First-principles data

| formula | symmetry | case | functional | remark | result |
|---|---|---|---|---|---|
| BaSnO2Te | P4/mmm | - | DFT-PBEsol | - | E_f -1.13 eV per atom |
| HfSnO4 | P21/c | - | DFT-PBEsol | - | average volume per atom 12.4 Å3/atom |
| Ni₃Ag₃Sn₂ | No. 6 | [100] axis strained uniaxially by +1.6% | DFT-PBEsol | - | distance from nickel to the furthest atom in its first coordination sphere 3.049 Å; average Poisson strain -0.512 % |
| rutile GeO2 | P42/mnm | -1% biaxial strain in the (001) plane | DFT-PBE | - | strain energy Es 2.290 meV atom⁻¹; average in-plane normal stress (+ tensile, − compressive) -3.527 GPa |
| ZrTi2Ta2N5 | R3m | - | DFT-r2SCAN | - | density ρ 9.790 g/cm³; average nearest-neighbor distance 2.171 Å; a-axis length 3.087 Å; lattice parameter c 38.15 Å; ⟨d⟩ from the Ta site to its 6 NNs 2.194 Å |
| Ti2NbVSi4 | Pmmm | - | DFT-PBE | - | average volume per atom 14.5 Å3/atom |
| Ni₄MnAg₃ | No. 139 | - | DFT-PBE | - | E_f 0.22 eV per atom |
| Sc₄Te₂Se | No. 166 | - | DFT-PBEsol | - | E_f -1.08 eV per atom |
| TiMoC | No. 157 | - | DFT-PBEsol | - | average volume per atom 12.3 Å3/atom |
| ordered In₀.₅Ga₀.₅S₀.₅Se₀.₅ | No. 160 | biaxial ε∥ = +1.6%, (0001) plane | PBE+D3(BJ) | - | average volume per atom 25.8 Å3/atom |
| Al₄NPAs₂ | No. 8 | - | GFN1-xTB (tight binding) | - | Debye characteristic temperature from elastic data 364.1 K |
| ordered In₀.₇₅Al₀.₂₅Sb₀.₇₅As₀.₂₅ | No. 47 | - | DFT (LDA) | - | D(E) averaged from about 0.2 eV below to about 0.2 eV above EF 0.518 states/eV per atom |
| FeCu₃Co₄Mn₄Ni₄ | No. 107 | at 2.5 gigapascals | DFT-PBE | - | average volume per atom 11.4 Å3/atom |
| Fe₅PtNi₄ | No. 123 | - | DFT-PBE | - | D(E) averaged from about 0.2 eV below to about 0.2 eV above EF 0.630 states/eV per atom; DOS spin polarization near EF -49.67 %; largest single-site spin moment (m_max) 2.669 Bohr magnetons |
| NdPt₅ | No. 191 | - | DFT-r2SCAN | doubtful: the cell isn't fully relaxed | D(E) averaged from about 0.2 eV below to about 0.2 eV above EF 1.382 states/eV per atom; DOS spin polarization near EF 52.86 %; largest single-site spin moment (m_max) 2.947 Bohr magnetons |
| H₂PbRu₂As₂O₁₀ | No. 12 | - | revPBE | not the ground state | net magnetization 0.12 Bohr magnetons per atom |